We ran r2SCAN meta-GGA on Ta3W (space group P4/mmm) and found that its states at the Fermi level is 0.99 per eV per atom.
When SnSi$_{23}$ (space group Pm$\bar{3}$n) is calculated with r2SCAN meta-GGA, the states at the Fermi level is 0.19 per eV per atom.
We ran r2SCAN meta-GGA on Hf$_7$As$_2$P$_2$ (space group Imm2) and found that its states at the Fermi level is 0.52 per eV per atom.
We ran r2SCAN meta-GGA on CrRuAs (space group P$\bar{6}$2m) and found that its states at the Fermi level is 0.50 per eV per atom.
When Sc3Co2Zn9 (space group Immm) is calculated with r2SCAN meta-GGA, the states at the Fermi level is 0.53 per eV per atom.
When body-centered cubic arsenic is calculated with r2SCAN meta-GGA, the states at the Fermi level is 0.52 per eV per atom.
When Sm$_9$Ga$_4$ (space group I4/m) is calculated with r2SCAN meta-GGA, the states at the Fermi level is 0.73 per eV per atom.
When Sr$_2$MgRh$_4$Ge$_3$ (space group P$\bar{4}$m2) is calculated with r2SCAN meta-GGA, the states at the Fermi level is 0.39 per eV per atom.
We ran r2SCAN meta-GGA on Ba$_2$Pd$_5$B$_4$ (space group C2/m) and found that its states at the Fermi level is 0.30 per eV per atom.
When Ba$_2$Mg$_{15}$Zn$_2$ (space group R$\bar{3}$m) is calculated with r2SCAN meta-GGA, the states at the Fermi level is 0.48 per eV per atom.
We ran r2SCAN meta-GGA on TcAl$_{12}$ (space group Im$\bar{3}$) and found that its states at the Fermi level is 0.21 per eV per atom.
We ran r2SCAN meta-GGA on Pd$_3$Cu$_2$Au$_3$ (space group Immm) and found that its states at the Fermi level is 0.26 per eV per atom.
When Y$_6$Rh$_2$Ga (space group Immm) is calculated with r2SCAN meta-GGA, the states at the Fermi level is 0.69 per eV per atom.
We ran r2SCAN meta-GGA on Pd6PtAg (space group Fm-3m) and found that its states at the Fermi level is 1.37 per eV per atom.
We ran r2SCAN+rVV10 on UEuTe4 (space group Imm2, #44) and found that its states at the Fermi level is 0.83 per eV per atom.
We ran r2SCAN meta-GGA on HfZrNb$_2$Ge$_2$ (space group I4mm) and found that its states at the Fermi level is 0.45 per eV per atom.